{"formula": "SnS", "sg": "Pmn21", "xc": "HSE06", "calculated energy band gap [eV]": 1.25, "observed": "SnS (orthorhombic, Pnma): band gap = 1.08 eV (single crystal, 300 K, indirect, optical absorption)"}
{"formula": "Pr2Ni7P4", "sg": "No. 31", "case": "(130) slab, non-spin-polarized", "xc": "r²SCAN", "vacuum work function [eV]": 3.95}
{"formula": "CuCd2InSe4", "sg": "No. 121", "case": "(102) slab", "xc": "RPBE", "remark": "relaxed again to a volume 9% larger than its try's", "DFT-RPBE CO adsorption energy [eV]": -0.43, "DFT-RPBE COOH adsorption energy [eV]": 0.52, "ΔE_CO* − ΔE_COOH* calculated with RPBE [eV]": -0.95}
{"formula": "Pd2CdIn2", "sg": "No. 164", "xc": "r²SCAN", "ρ_calc [g/cm³]": 9.28, "decomposition energy (negative if stable) [meV atom⁻¹]": 3, "cohesive energy [eV/atom]": 3.31, "electronic density of states at the Fermi level N(EF) [per eV per atom]": 0.36}
{"formula": "Sc3AlC2", "sg": "P63/mmc", "xc": "r²SCAN", "bulk modulus B0 [GPa]": 85}
{"formula": "Co5Ir2", "sg": "No. 12", "xc": "r²SCAN", "shear modulus of elasticity [GPa]": 104, "Young's modulus E [GPa]": 270}
{"formula": "La5RhSb2", "sg": "No. 62", "xc": "r2SCAN+rVV10", "remark": "the magnetic order is undecided", "magnetic moment [Bohr magnetons per atom]": 0.03}
{"formula": "Ge2TeSe", "sg": "R3m", "case": "(11-20) surface", "xc": "r2SCAN+rVV10", "surface energy σ [J m⁻²]": 0.46}
{"formula": "raspite (PbWO4)", "xc": "r2SCAN+rVV10", "elongation of the Wulff polyhedron": 1.26, "particle flatness (Wulff model)": 1.3, "proportion of the equilibrium particle surface occupied by the dominant facet type [%]": 36, "average surface energy γ_avg of the Wulff particle [J m⁻²]": 0.47, "ΔEf (5 nm particle) [eV/atom]": -2.045, "degree of sphericity of the equilibrium crystal habit": 0.86}
{"formula": "cristobalite-like GeSe2", "sg": "No. 122", "xc": "r2SCAN+rVV10", "ρ_calc [g/cm³]": 4.73, "decomposition energy (negative if stable) [meV atom⁻¹]": -34, "cohesive energy [eV/atom]": 3.46, "observed": "GeSe2 (amorphous): density = 4.16 g/cm³ (293 K); GeSe2 (phase not stated): cohesive energy = 3.14 eV per atom (heats of formation)"}
{"formula": "CuPt7N16", "sg": "No. 148", "xc": "HSE06", "calculated energy band gap [eV]": 0.00}
{"formula": "MnAl7Ru8O32", "sg": "No. 2", "xc": "r²SCAN", "remark": "the magnetic order is undecided", "maximum magnetic moment on an individual atom [μ_B]": 2.48, "μ_0M_s [T]": 0.00, "magnetic energy difference ΔE = E_other − EFM (lowest-energy other order) [meV per magnetic atom]": -143}